With HSE, we obtain for Sr3Au2Sn (P4/mmm) a DOS near EF (about ±0.2 eV) of 0.492 states/eV per atom.
With BEEF-vdW, we obtain for Ag7Cu3 (P4/mmm) a DOS near EF (about ±0.2 eV) of 0.286 states/eV per atom.